{"compound": "In3VO7", "space_group": "#160", "method": "DFT-PBEsol", "E_form [eV per atom]": -1.9}
{"compound": "Mg5ZnS2Te4", "space_group": "#156", "method": "DFT-PBEsol", "E_form [eV per atom]": -0.9}
{"compound": "CuAl2SbSe2", "space_group": "#119", "method": "WC", "remark": "doubtful: it includes the strain energy of another functional's geometry", "E_form [eV per atom]": -0.4}
{"compound": "BaAgPO4", "space_group": "#82", "method": "DFT-PBEsol", "E_form [eV per atom]": -2.2}